First-principles data

HSE06@PBE run on ordered Ge0.5Sn2.5N4 in I-4 finished: computed minimum direct energy gap = 0.809 eV
HSE06 run on ScCu2GaO4 in P-3m1, +1.6% [0001] uniaxial strain finished: computed minimum direct energy gap = 3.607 eV